DFT results

PET-MAD-S 1.6+D3(BJ) (machine-learned potential) gives CsPbSb [P63mc] a mean atomic volume of 42.7 Å^3/atom.